Calculated properties

Calculations on a cluster of 3 silver atoms on a silanized, (101)-oriented α-cristobalite SiO2 substrate with 2.4 trimethylsilyloxy and 2.4 OH groups per square nanometre (energetically best mounded or standing shape) with r2SCAN+rVV10 (remark: may include a change of the surface itself; an atom lies within the surface) yield a shortest Ag-Ag distance in the cluster of 2.59 Å, a distance to the nearest surface H atom of 2.20 Å, a sum of the Bader charges of the cluster atoms of 0.12 e, a μ_spin(cluster), Hirshfeld of 0.8 Bohr magnetons and a cluster–support adhesion energy, E_adh (gas-phase cluster fixed in the adsorbed geometry as reference, positive for binding) of 1.40 eV.
With rev-vdW-DF2 with spin-orbit coupling, we obtain for parallel-stacked CdI2-type ZnBr2-on-ZrSe2 bilayer, AbC BcA (stacking listed bottom to top, anions in uppercase, layers strained to a common in-plane lattice constant) (remark: not checked against measurements) a VBM at Γ relative to the vacuum level above of -5.496 eV, a share of the VBM partial charge density in layer 1 from the bottom of 100 %, a share of the VBM partial charge density in layer 2 from the bottom of 0.00 %, a CBM at M vs. vacuum (top surface) of -5.285 eV, a CBM weight on layer 1 from the bottom of 99 % and a CBM weight on layer 2 from the bottom of 1 %.
Calculations on an O atom (bonded to 1 In and 3 Zn; 3.21 Å from the defect) at an O vacancy with one H 4.0 Å away (charge -1; as H on metal; the missing O was bonded to 2 In and 1 Ga; the metals nearest to the vacant site are Zn at 1.7 Å, In at 2.0 Å, In at 2.5 Å, Zn at 3.0 Å and Ga at 3.5 Å) in InGaZnO4 quenched into the amorphous state at 270 K ps⁻¹ with HSE06 on r2SCAN geometries (remark: such values missed their lab check; a learned potential made the glass; it may ionize in a larger cell; metals trap two of the electrons, and in HSE06 such forms are almost never as stable as charge +1; the sign means little, as η is near 1) yield a ¹⁷O QCC (C_Q) of 2.28 MHz.
With r2SCAN+rVV10, we obtain for the reaction N-AlCl2* + NH3 + NH3 → N-AlCl(NH2)* + NH3·HCl (co-reactant's ligand exchange; following N-H* + AlCl3 → N-AlCl2* + HCl; the grafted Al is bonded to one N and two NH2 of the surface) on NH2/H-terminated AlN(10-10) (one NH2 per surface Al, one H per surface N) (periodic cell with a 0.93 nm² cross section) (remark: not checked against measurements; other bonds change too) a ΔE_rxn from separated reactants to products still adsorbed on the surface of -0.56 eV.
Calculations on the surface reaction CHCHCHCHCCH2C(ads) + O(ads) → CHCCHCHCCH2C(ads) + OH(ads) on Ir(100) with rev-vdW-DF2 (remark: this method missed its lab check) yield a barrier height from the separately adsorbed reactants of 1.39 eV.
With optB88-vdW//rev-vdW-DF2, we obtain for atomic O adsorbed on Al/Co-terminated CoAl(110) precovered with 3.3 Al(CH3) per nm² (0.91 nm² cell) (remark: the same calculation in rev-vdW-DF2 missed its lab check on clean surfaces; the program warned about an electronic state) a formation energy (reference species: H2O(g), H2(g)) of -0.97 eV and an adsorption energy relative to that on the clean surface (positive = destabilized) of -0.05 eV.
With CCSD(T)//ωB97X-D3(BJ), we obtain for gaseous Mo(NMe2)2 (name: bis(dimethylamido)molybdenum) (remark: not checked against measurements; spin-contaminated) an IE_v of 6.54 eV.
With r²SCAN, we obtain for La diffusion by exchange with a vacancy in TiB2 (P6/mmm) (substitutional on the Ti site, paired with a Ti vacancy, chemical potentials limited by the elemental phases or spontaneous vacancy formation, competing compounds neglected) (remark: this method missed its lab check; may not be converged with the cell's size; diffusion in real samples may be far faster) an activation energy of diffusion with equilibrium vacancies, Ti-rich of 10.62 eV and an activation energy of diffusion with equilibrium vacancies, B-rich of 7.26 eV.
Calculations on the product complex of the gas-phase ligand exchange PtHCl(CO)2 + AlH3 → PtH2(CO)2 + AlH2Cl (singlet) with PW6B95-D3(BJ)//ωB97X-D3(BJ) (remark: not checked against measurements) yield a H_rel (298 K, separated reactants as zero) of -181.7 kJ mol⁻¹.
Calculations on F + Sn(CH3)4 → HF + Sn(CH2)(CH3)3 (abstraction, gas phase) with CCSD(T)//ωB97X-D3(BJ) yield an enthalpy change of the reaction at 298 K of -138.7 kJ mol⁻¹.
With r²SCAN, we obtain for the 12 O atoms (those within 4 Å of the defect) at an O vacancy (charge 0; the missing O was bonded to 3 Ga; nearest metals Ga at 1.6 Å, Ga at 1.8 Å, Ga at 2.1 Å, Ga at 3.1 Å and Ga at 3.3 Å) in amorphous Ga2O3 (remark: not checked against measurements; a learned potential made the glass) an average initial-state O 1s BE shift vs. the same atoms in the defect-free cell of 0.06 eV.
With rev-vdW-DF2, we obtain for a 6-atom Mg cluster on hydroxylated monoclinic HfO2(-111), with 2.3 terminal OH and 2.3 bridging OH per nm² (lowest form found, unreacted with the surface) (remark: the same calculation in r2SCAN+rVV10 missed its lab check) an energy released per atom when isolated adatoms aggregate into the cluster (positive if exothermic) of 0.27 eV, an E_detach (one atom to an isolated adatom) of 0.30 eV, a formation energy per atom with respect to bulk metal of 0.53 eV, a per-atom atomisation energy of the adsorbed cluster into gas-phase atoms, leaving the clean slab of 0.84 eV, a binding energy relative to separate adsorbed clusters of 4 and 2 atoms (positive if bound) of 0.08 eV and a binding energy relative to separate adsorbed clusters of 3 and 3 atoms (positive if bound) of 0.35 eV.
With PBEsol on HSE06 geometries, we obtain for an N vacancy (charge +1; 6.2 Å into the GaN from the interface at the N face (000-1) of GaN; nearest its centre are Ga at 1.9 Å, Ga at 2.0 Å and Ga at 2.0 Å) in a stack of pseudomorphic Al0.25Ga0.75N on GaN(0001) (remark: atoms' shifts narrowly missed their lab check; one small model of the interface; the alloy is an ordered stand-in) a defect-induced initial-state Ga 2p core-level shift for one atom 1.9 Å from the defect center of 0.90 eV, a defect-induced Ga 2p core-level binding energy shift (initial-state approximation, mean of 2 atoms at 2.0 Å from the defect centre, lower-valued of 2 groups there) of 0.91 eV, a change in Ga 2p binding energy on introducing the defect (initial-state model, single atom, higher in value of 2 kinds of site 2.0 Å from the defect centre) of 0.98 eV, a defect-induced N 1s core-level binding energy shift (initial-state approximation, mean of 9 atoms at 3.2 Å from the defect centre, lower-valued of 2 groups there) of 0.45 eV, a mean initial-state N 1s core-level shift (CLS) in binding energy due to the defect for 3 atoms at 3.2 Å from its centre (higher in value of 2 inequivalent sets there) of 0.51 eV and a defect-induced initial-state Ga 2p core-level shift for one atom 3.2 Å from the defect center of 0.32 eV.
With LAK ΔSCF on r2SCAN geometries, we obtain for an In atom (with a share of the trapped electrons; neighbours O at 2.08, 2.16, 2.24 and 2.35 Å; nearest metal Ga at 2.70 Å; 2.13 Å from the defect) at an O vacancy with one H 3.8 Å away (charge -1; as H on metal; the missing O was bonded to 3 Ga; the metals nearest to the vacant site are Ga at 1.4 Å, In at 2.1 Å, Zn at 2.4 Å, Ga at 3.3 Å and Ga at 3.4 Å) in amorphous In-Ga-Zn oxide (In:Ga:Zn = 1:3:2) (remark: not checked against measurements; a learned potential made the glass; metals trap two of the electrons, and in HSE06 such forms are almost never as stable as charge +1; without the cell's charged background, about 0.2 eV higher per unit of positive charge) an In 3d binding energy relative to the average for indium in the defect-free film of -0.22 eV.
With rev-vdW-DF2, we obtain for RhCl(PF3)2* on NH-precovered Rh(211), 7.9 NH nm⁻² (simulation cell of 1.78 nm² in the surface plane) (remark: an adsorbed state may be short-lived; it may split as it lands) a net Bader charge of the adsorbate of -0.39 e, a Δφ on adsorption of 1.07 eV and a highest harmonic wavenumber of the adsorbate of 835 cm^-1.
Calculations on an ordered monolayer of the amine C4H11N (R-NH2 → RNH2*, R = butyl) on bare (111)-oriented gold surface (Γ = 4.58 molecules nm⁻², 1/cell) with rev-vdW-DF2 (remark: this kind of calculation missed its lab check; such tilts were far too large; without the herringbone reconstruction) yield a polar angle of the tail axis measured from the substrate normal of 34 °.
Calculations on the etch step *OH + *OH → *O + H2O(g) (H2O forming from OH and a neighbouring OH; once the site has reacted with 2 HCl) on ZrO2(-111) (monoclinic phase, bare surface) (lateral cell area of 1.33 nm²) with rev-vdW-DF2//r2SCAN+rVV10 (remark: not checked against measurements; a better way to the gas may need less) yield a desorption energy (E_des) of the gas-phase product of 1.84 eV.
With r2SCAN+rVV10, we obtain for La/Ta-codoped ZrO2 in the antipolar Pbca phase, 6.25 cation% La and 6.25 cation% Ta (epitaxially strained to the (001) plane of the polar phase at -2% biaxial strain, in its own lowest-energy orientation, single Zr28La2Ta2O64 SQS) a La effective coordination number of 6.9, a mean bond length at La sites of 2.379 Å, a Zr effective coordination number of 6.7, a mean bond length at Zr sites of 2.151 Å, a Ta effective coordination number of 6.7 and a mean bond length at Ta sites of 2.053 Å.
With rev-vdW-DF2, we obtain for B absorbed interstitially just under the Al-terminated Al3Ti(110) surface (1.4 B atoms/nm², lowest-energy site 2.15–5 Å below the surface) a frozen-host frequency of the lowest-lying of the three vibrational modes of the boron atom of 472 cm^-1, a vibrational wavenumber of B in the frozen host (intermediate mode of three) of 477 cm^-1 and a B vibrational frequency (highest of three modes, frozen lattice) of 484 cm^-1.
Calculations on an isolated silver adatom on TiN(111) with NH groups filling all nitrogen sites of the next growth layer with rev-vdW-DF2 (remark: the same calculation in r2SCAN+rVV10 missed its lab check on metal adatoms; an idealized termination) yield an E_ads (vs. isolated atom, negative = bound) of -0.724 eV.
With HSE, we obtain for a Ge vacancy near the interface of pseudomorphic Ge on Si(001) (0.7 Å into the Ge from interface 1, at a site bonded to 2 Ge + 2 Si) (remark: one site in one model) a net magnetic moment (spin only) in charge state -2 of 0.00 Bohr magnetons and a shortest Si-Si distance across the vacancy in charge state -2 of 2.71 Å.
With r2SCAN ΔSCF on r2SCAN+rVV10 geometries, we obtain for an O atom (in CH3O; bonded to C, and to C of the surface) of reacted MeOH (split into CH3O (on C) and H (on C)) on clean, symmetrically dimerized (2×1) diamond(100) surface (surface coverage 0.99 nm⁻²) (remark: other products may be lower) an O 1s BE (vs. E_vac of the adsorbate-free surface, one-point calibration to experiment) of 538.11 eV.
Calculations on a hydroxyl's O at interstitial H (charge +1) in a-Ga-Zn-O (cation ratio Ga:Zn = 5:1) with LAK with a full core hole on r2SCAN geometries (remark: such values missed their lab check; a learned potential made the glass; some sites include a lasting rearrangement of the glass) yield an O K-edge absorption onset averaged over the 4 sites bonded to 1 Ga and 1 Zn (0.25 Mb threshold, 1 eV broadening, calibrated to the measured ZnO peak) of 533.73 eV, a 33-site mean of the normalised first moment M_1/M_0 of the O K-edge XAS (528–548 eV integration window, 1 eV broadening, calibrated against the measured ZnO peak) of 539.68 eV, an O K-edge XANES centroid energy (min. of 33 sites, range 528–548 eV, broadening 1 eV, calibrated to the expt. ZnO peak) of 539.09 eV, a highest of 33 site-resolved oxygen K-edge absorption centroids (taken from 528 to 548 eV, spectra broadened by 1 eV and calibrated to the experimental ZnO peak) of 540.17 eV, a 1σ(E_centroid) for O K-edge XAS over 33 sites of 0.30 eV and a center of gravity of the O K-edge absorption from 528 to 548 eV (mean of the 24 sites coordinated to 2 Ga, 1 eV broadening, energy scale calibrated to the measured ZnO peak) of 539.76 eV.
With LAK ΔSCF on r2SCAN geometries, we obtain for an In atom (with a share of the trapped electrons; neighbours O at 2.11, 2.18 and 2.20 Å; nearest metal In at 2.77 Å; 2.84 Å from the defect) at interstitial H (charge -1; as a hydroxyl; nearest metals Ga at 2.5 Å, Ga at 2.5 Å, In at 2.6 Å, In at 2.7 Å and In at 2.8 Å) in a-In–Ga–Zn–O with cation ratio In:Ga:Zn = 4:1:1 (remark: not checked against measurements; a learned potential made the glass; the structure isn't a minimum in HSE06; metals trap two of the electrons, and in HSE06 such forms are almost never as stable as charge +1; without the cell's charged background, about 0.2 eV higher per unit of positive charge) an In 3d binding energy relative to the average for indium in the defect-free film of 0.16 eV.